DFT results

* Zr$_4$SeS (No. 99): DFT (r2SCAN) modulus of elasticity in shear 49 GPa, Young's modulus E 126 GPa